A random distribution of Al on the Ti sublattice of TiAl [P4/mmm, #123] (5.9 per 100 lattice sites, or 12% of the Ti sites) was studied in GGA-PBEsol, where its typical Ti–Ti NN distance equals 2.78 Å, its typical separation of Ti from its nearest Al neighbour equals 2.76 Å and its typical Al–Al NN distance equals 2.77 Å.